Calculated properties

When a neutral B vacancy (VB) (4-fold site) in tetragonal CeNiB4 (I4/mmm) (24-atom cell, from the pure elements) is calculated with DFT (PBEsol), the E_f is 2.9 eV.